Simulation summary

Compound & Space group & Case & experimental value & Functional & Remark & Result \\
\hline
CoCu8 & I4/mmm & on the lattice of CoNi8 & - & EAM (force field) & without LO-TO splitting & highest zone-center phonon frequency 282 cm⁻¹ \\
Sr$_2$LaTaSe$_6$ & R$\bar{3}$, no. 148 & - & - & GAM & - & calculated band gap 0.96 eV \\
VAu$_3$ & P4/nmm, no. 129 & - & - & DFT-PBEsol & without LO-TO splitting & highest zone-center phonon frequency 269 cm⁻¹ \\
B$_2$PAs & P$\bar{4}$m2, no. 115 & under 4 GPa & - & DFT-PBEsol & doubtful & mean electronic relative permittivity 9.659; long-wavelength refractive index (mean over directions) 3.108 \\
CuZnAs & P6$_3$mc, no. 186 & +2.4% (11$\bar{2}$0) biaxial strain & - & PET-MAD-S 1.6 (machine-learned potential) & - & lowest optical phonon at the zone centre (negative if imaginary) 35.73 cm⁻¹ \\
Mg$_4$SnZnO$_6$ & P$\bar{3}$m1, no. 164 & - & - & DFT-r2SCAN & - & hole mass (harmonic mean over directions) 1.143 m_e; median energy of the optical transitions 2.324 eV \\
Sr$_2$Fe$_2$OSe$_2$F$_2$ & I4/mmm, no. 139 & under 12 GPa & - & DFT-HSE06 & - & largest spin moment on one atom 3.457 μB \\
TiTa$_2$Mo & Fm$\bar{3}$m, no. 225 & - & - & DFT-PBEsol & - & volume 16.6 Å³ per atom \\
Fe$_3$Co$_4$Ge$_2$ & P$\bar{3}$m1, no. 164 & - & - & DFT-r2SCAN & - & volume 11.6 Å³ per atom \\
KTaO3 & Cmmm & - & KTaO3 (cubic perovskite, Pm-3m): Debye temperature = 594 K (from elastic constants) & DFT-PBEsol & - & elastic Debye temperature 434.4 K \\
Co$_2$NiCu$_3$Sn$_6$ & R$\bar{3}$, no. 148 & under 16 GPa & - & DFT-r2SCAN & without LO-TO splitting & highest zone-center phonon frequency 310 cm⁻¹ \\
ZrTi$_2$Ru$_3$ & P4/mmm, no. 123 & - & - & PET-OMAD-S (machine-learned potential) & - & shear modulus (Hill average) 88.18 GPa; Young's modulus (Hill average) 230.2 GPa; elastic constant C11 360.8 GPa; elastic constant C12 99.68 GPa; elastic constant C13 121.7 GPa; elastic constant C33 363.9 GPa \\
Cd2Al2Se3Te2 & P-3m1 & - & - & HSE06+D3 & - & density 5.207 g/cm³; mean distance to the nearest neighbour 2.546 Å; lattice constant a 4.112 Å; lattice constant c 16.79 Å; mean distance from the Cd site to its 6 nearest neighbours 2.819 Å \\
CdSiP$_2$ & I$\bar{4}$2d, no. 122 & +2% (100) biaxial strain, out-of-plane dimension fixed & unstrained CdSiP2 (I-42d): smallest direct gap = 2.71 eV (300 K, reflectance spectra) & r2SCAN0 & - & calculated smallest direct gap 2.924 eV \\
Tl$_3$VS$_4$ & I$\bar{4}$3m, no. 217 & - & optical gap = 1.8 eV (optical transmittance edge) & DFT-HSE06 & - & calculated band gap 2.94 eV \\
ScZn$_2$ & P$\bar{6}$2m, no. 189 & - & - & DFT (LDA) & - & calculated band gap 0.00 eV \\